Q: What does HISS give for Mo₄Ag₃ (space group Fmmm, #69)?
A: The electronic DOS in a window of about ±0.2 eV centered on the Fermi energy is 0.576 states/eV per atom.